LaMo2Si2C (P4/mmm) was studied in r²SCAN, where its density of states within about 0.4 eV of the Fermi level equals 0.470 states/eV per atom. The (100) facet of tetragonal TaP (No. 109) (d_slab = 5.0 Å) was studied in HSE06, where its work function equals 4.79 eV. Si substituting for Ge in La2NiGeO6 (C2/m) (1 in 4) was studied in r2SCANh (remark: not the ground state), where its calculated widest gap near the Fermi level equals 3.808 eV, its calculated gap between filled and empty levels equals 3.808 eV, its net spin moment of the cell equals 8 μB and its largest spin moment on one atom equals 1.725 μB. Sr substituting for Ca in CaGa4 (I4/mmm) (1 in 9) was studied in r2SCAN+SOC, where its density of states within about 0.4 eV of the Fermi level equals 0.222 states/eV per atom. Within HSEsol, hexagonal VNi3 (No. 194) is found to have a density of states within about 0.4 eV of the Fermi level of 0.453 states/eV per atom, a shear modulus (Hill average) of 112.3 GPa, a Young's modulus (Hill average) of 294.5 GPa, an elastic constant C11 of 458.5 GPa, an elastic constant C12 of 185.8 GPa and an elastic constant C13 of 150.5 GPa. Within r2SCAN+D3(BJ), a v_Mo^{0} center in tetragonal MoRu4Al3 (No. 123) (32-atom supercell, elemental reference states) is found to have a formation energy of 4.22 eV. Within HISS, Mg2CdZnSe4 (Cm) is found to have a calculated widest gap near the Fermi level of 3.010 eV and a calculated gap between filled and empty levels of 3.010 eV. The (110) facet of rock-salt SnAs (d_slab = 8.1 Å) was studied in r²SCAN, where its mean distance to the nearest neighbour equals 2.719 Å, its distance between the film's outermost nuclei equals 6.886 Å and its shortest distance between two atoms equals 2.704 Å. Within HSE06, a Bi_Sn center in trigonal SrSnGe (No. 156) (sublattice concentration 1/9) is found to have a calculated gap between filled and empty levels of 0.000 eV. Within EV93, Ga substituting for Sn in SnGe5 (P21/m) (1 in 8) is found to have a density of states within about 0.4 eV of the Fermi level of 0.110 states/eV per atom. orthorhombic CdHg2S3 (No. 36) was studied in GGA-PBEsol, where its lowest optical phonon at the zone centre (negative if imaginary) equals 26.97 cm⁻¹. Within GGA-PBEsol, a v_Ti^{0} center in cubic TiPdNi4 (No. 216) (24-atom supercell, elemental reference states) is found to have a formation energy of 5.13 eV.